monoclinic AgLuBaTeS₂ [P2₁/m, monoclinic] | r²SCAN+rVV10 | formation energy per atom: -1.78 eV/atom
tetragonal Fe₂La₃N₆ [I4/mmm, tetragonal] | r2SCAN meta-GGA | formation energy per atom: -0.92 eV/atom
La3MgCu3 [Cmcm] | r2SCAN meta-GGA | formation energy per atom: -0.14 eV/atom
Sr17Ge6N14 [P-1] | r2SCAN meta-GGA | formation energy per atom: -0.78 eV/atom
Y2Co2Ga [Immm] | r2SCAN meta-GGA | formation energy per atom: -0.32 eV/atom
Cs5Am2S4ICl8 [Immm] | r²SCAN+rVV10 | formation energy per atom: -1.93 eV/atom
orthorhombic ThNaK₂F₈ [Pmmm, orthorhombic] | r2SCAN meta-GGA | formation energy per atom: -3.38 eV/atom
monoclinic OsCuBaO₅ [C2/c, monoclinic] | r²SCAN+U | formation energy per atom: -1.66 eV/atom
Mg6PdGa [I4/mmm] | r2SCAN meta-GGA | formation energy per atom: -0.22 eV/atom
monoclinic Ce₂PbSi₂S₈ [Cc, monoclinic] | r2SCAN meta-GGA | formation energy per atom: -1.45 eV/atom
tetragonal Rh₂MoZr₃ [P4/mmm, tetragonal] | r2SCAN meta-GGA | formation energy per atom: -0.59 eV/atom
Sc7InS5 [Cmcm] | r2SCAN meta-GGA | formation energy per atom: -1.74 eV/atom
orthorhombic In₃Mg₂Sr₃ [Cmcm, orthorhombic] | r2SCAN meta-GGA | formation energy per atom: -0.43 eV/atom
orthorhombic NiCr₄ [Fmmm, orthorhombic] | r2SCAN meta-GGA | formation energy per atom: 0.06 eV/atom
CsKFe2S4 [C2] | r²SCAN+rVV10 | formation energy per atom: -1.05 eV/atom
monoclinic Au₅Ag₂Ca₄ [P2/m, monoclinic] | r2SCAN meta-GGA | formation energy per atom: -0.62 eV/atom